DFT results

interface-adjacent O vacancy for o-HfO2(100) on a-SiO2, 5.8 Å into the orthorhombic HfO2 from interface 1, total charge 0, reaction: among the atoms of the O vacancy + H2, a step that breaks Hf-H and forms Hf-H and Hf-H; HISS (remark: one path at one site in one model; a more direct path may be much lower; a doubtful saddle; no saddle lies above both ends; not checked against measurements); energy of the transition state with respect to the neutral site plus free H2 -0.42 eV